DFT results

* zinc-blende cadmium selenide, conduction-band electrons: r²SCAN+SOC Seebeck coefficient α for a doping density of 1e+18/cm³ at 600 K -293 uV/K, Seebeck coefficient α for a doping density of 1e+19/cm³ at 600 K -125 uV/K
* liberite (lithium beryllium silicate), conduction-band electrons: HSE06+SOC Seebeck coefficient α for a doping density of 1e+18/cm³ at 600 K -509 uV/K, Seebeck coefficient α for a doping density of 1e+19/cm³ at 600 K -313 uV/K, Seebeck coefficient α for a doping density of 1e+20/cm³ at 600 K -136 uV/K
* delafossite CuGaO2 [R-3m], holes: r²SCAN+SOC (remark: The undoped crystal's own electrons and holes change the coefficient by 10 μV/K or more up to 10¹⁸ per cm³ at 900 K, and the second set's often at heavier doping and lower temperature too. Those values hang on the gap, and on giving electrons and holes the same relaxation time. r2SCAN usually makes a gap too narrow. HSE06 gives these bands a gap of 2.43 eV) Seebeck coefficient α for a doping density of 1e+18/cm³ at 600 K 854 uV/K, Seebeck coefficient α for a doping density of 1e+19/cm³ at 600 K 655 uV/K, Seebeck coefficient α for a doping density of 1e+20/cm³ at 600 K 457 uV/K, Seebeck coefficient α for a doping density of 1e+21/cm³ at 600 K 258 uV/K
* Ba₃InRhO₆ [R3̄c], free holes: HSE06+SOC Seebeck coefficient α for a doping density of 1e+18/cm³ at 600 K 785 uV/K, Seebeck coefficient α for a doping density of 1e+19/cm³ at 600 K 587 uV/K, Seebeck coefficient α for a doping density of 1e+20/cm³ at 600 K 388 uV/K, Seebeck coefficient α for a doping density of 1e+21/cm³ at 600 K 188 uV/K
* NaIn [Fd-3m], holes: r²SCAN+SOC (remark: The undoped crystal's own electrons and holes change the coefficient by 10 μV/K or more up to 10²¹ per cm³ at 300 K, up to 10²¹ at 600 K and up to 10²¹ at 900 K, and the second set's often at heavier doping and lower temperature too. Those values, of which some even have their sign reversed, hang on the overlap, and on giving electrons and holes the same relaxation time. r2SCAN can close a real gap. HSE06 gives these bands no gap) Seebeck coefficient α for a doping density of 1e+18/cm³ at 600 K -24 uV/K, Seebeck coefficient α for a doping density of 1e+19/cm³ at 600 K -24 uV/K, Seebeck coefficient α for a doping density of 1e+20/cm³ at 600 K -22 uV/K, Seebeck coefficient α for a doping density of 1e+21/cm³ at 600 K 11 uV/K
* SnS [Cmcm], electrons: HSE06+SOC Seebeck coefficient α for a doping density of 1e+18/cm³ at 600 K -546 uV/K, Seebeck coefficient α for a doping density of 1e+19/cm³ at 600 K -349 uV/K, Seebeck coefficient α for a doping density of 1e+20/cm³ at 600 K -165 uV/K, Seebeck coefficient α for a doping density of 1e+21/cm³ at 600 K -62 uV/K
* SrLu2O4 [Pnma], electrons: HSE06+SOC Seebeck coefficient α for a doping density of 1e+18/cm³ at 600 K -543 uV/K, Seebeck coefficient α for a doping density of 1e+19/cm³ at 600 K -346 uV/K, Seebeck coefficient α for a doping density of 1e+20/cm³ at 600 K -163 uV/K, Seebeck coefficient α for a doping density of 1e+21/cm³ at 600 K -43 uV/K
* Ag₂Al₂Te₃Se [C2], conduction-band electrons: r²SCAN+SOC Seebeck coefficient α for a doping density of 1e+18/cm³ at 600 K -348 uV/K, Seebeck coefficient α for a doping density of 1e+19/cm³ at 600 K -167 uV/K, Seebeck coefficient α for a doping density of 1e+20/cm³ at 600 K -61 uV/K